At the r²SCAN level, SrAg (Pm-3m) (at the lattice parameters of SrMg) shows an average DOS within approximately ±0.2 eV of the Fermi level of 0.903 states/eV per atom, a Fermi-surface average of vF of 5.650 10⁵ m/s, a free-carrier plasma energy averaged over all directions of 5.354 eV and a direction-averaged ρλ of 12.34 10⁻¹⁶ Ω m². According to OFR2, Pt5Ag (P4/mmm) has an average DOS within approximately ±0.2 eV of the Fermi level of 1.412 states/eV per atom. At the r²SCAN level, TiMnPb (P63/mmc) (remark: doubtful) shows an average DOS within approximately ±0.2 eV of the Fermi level of 0.540 states/eV per atom, an electron spin polarization in an energy window around EF of -21.68 % and a maximum atom-resolved spin moment of 3.889 μB. According to r²SCAN, HfTiAg4Al2 (P-6m2) (at the lattice parameters of HfTiPd4Al2) has an average DOS within approximately ±0.2 eV of the Fermi level of 0.502 states/eV per atom. At the rMS-RPBEl level, Sc2Co2MnFeGe4 (C222) (remark: not the ground state) shows an average DOS within approximately ±0.2 eV of the Fermi level of 0.569 states/eV per atom, an electron spin polarization in an energy window around EF of 9.01 % and a maximum atom-resolved spin moment of 3.039 μB. According to r2SCAN+SOC, C15 TaCr2 ((111)-plane biaxial strain: +1.5%) has an average DOS within approximately ±0.2 eV of the Fermi level of 0.884 states/eV per atom, an E(ε) − E(0) of 7.037 meV atom⁻¹ and a mean in-plane stress σ∥ (positive = tensile) of 5.441 GPa. According to GGA-PBEsol, TaNiCu4 (F-43m) (at the lattice parameters of TaPtCu4) has an average DOS within approximately ±0.2 eV of the Fermi level of 0.642 states/eV per atom. At the HSE level, Mo2Cr3Fe (R-3m) (under 4 GPa pressure) shows an average DOS within approximately ±0.2 eV of the Fermi level of 0.696 states/eV per atom. According to vdW-DF-cx, OsOCl2 (Immm) has an average DOS within approximately ±0.2 eV of the Fermi level of 0.223 states/eV per atom and a Fermi-surface average of vF of 8.008 10⁵ m/s. At the SCAN level, CaLaAuZn (F-43m) shows an average DOS within approximately ±0.2 eV of the Fermi level of 0.640 states/eV per atom and a Fermi-surface average of vF of 4.694 10⁵ m/s. At the HSE level, YB2 (I4/mmm) (on the lattice of YC2) shows an average DOS within approximately ±0.2 eV of the Fermi level of 0.383 states/eV per atom and a Fermi-surface average of vF of 7.028 10⁵ m/s. According to HSE12s, VPd2 (Immm) (uniaxially strained by -1.6% along [001]) has an average DOS within approximately ±0.2 eV of the Fermi level of 0.606 states/eV per atom, a Fermi-surface average of vF of 5.541 10⁵ m/s, an E(ε) − E(0) of 1.300 meV atom⁻¹ and a stress along the uniaxial loading direction (positive for tension) of -2.275 GPa. At the HSE level, Ta2Ni2Sn (Cmmm) (at the lattice parameters of Zr2Ni2Sn) shows an average DOS within approximately ±0.2 eV of the Fermi level of 0.734 states/eV per atom. At the r²SCAN level, HfNbCSn (P-6m2) (at the lattice parameters of VNbCSn) shows an average DOS within approximately ±0.2 eV of the Fermi level of 0.518 states/eV per atom. At the r²SCAN level, Hf4RhZn (P4/mmm) shows an average DOS within approximately ±0.2 eV of the Fermi level of 0.574 states/eV per atom, a free-carrier plasma energy averaged over all directions of 4.050 eV, an intraband plasma frequency ωp (E ∥ ab) of 4.499 eV, an unscreened plasma frequency along c of 2.953 eV, a direction-averaged ρλ of 14.40 10⁻¹⁶ Ω m² and a ρ0λ within the basal plane of 11.87 10⁻¹⁶ Ω m². At the HSE level, Sc2ZrZn3 (P4/mmm) shows an average DOS within approximately ±0.2 eV of the Fermi level of 0.517 states/eV per atom. According to r²SCAN, BaSrPt2Ge6 (Amm2) (uniaxially strained by -0.5% along [001]) has an average DOS within approximately ±0.2 eV of the Fermi level of 0.319 states/eV per atom. According to LDA, RuIn2 (P4/mmm) has an average DOS within approximately ±0.2 eV of the Fermi level of 0.436 states/eV per atom and a Fermi-surface average of vF of 7.586 10⁵ m/s. According to r²SCAN, Ti2N (P-3m1) has an average DOS within approximately ±0.2 eV of the Fermi level of 0.956 states/eV per atom and a Fermi-surface average of vF of 2.319 10⁵ m/s. At the HSE level, Ti4Ru3Al (Pmmm) shows an average DOS within approximately ±0.2 eV of the Fermi level of 0.340 states/eV per atom. According to revTPSS, SrAlO3 (Pm-3m) has an average DOS within approximately ±0.2 eV of the Fermi level of 0.731 states/eV per atom. At the r²SCAN level, SrGaB2O6 (R-3) ((0001)-plane biaxial strain: -0.5%) shows an average DOS within approximately ±0.2 eV of the Fermi level of 0.701 states/eV per atom, an E(ε) − E(0) of 0.280 meV atom⁻¹ and a mean in-plane stress σ∥ (positive = tensile) of -1.014 GPa. At the GGA-PBEsol level, Sn2Cu (C2/c) shows an average DOS within approximately ±0.2 eV of the Fermi level of 0.426 states/eV per atom, a free-carrier plasma energy averaged over all directions of 7.256 eV and a direction-averaged ρλ of 10.20 10⁻¹⁶ Ω m². According to HSE, V6WGe (Pm-3) has an average DOS within approximately ±0.2 eV of the Fermi level of 0.492 states/eV per atom, an isotropic shear modulus μ (Hill approximation) of 89.70 GPa, a polycrystalline Young's modulus (Hill) of 236.6 GPa, a C11 of 339.2 GPa, a C12 of 156.9 GPa and a C44 of 88.75 GPa.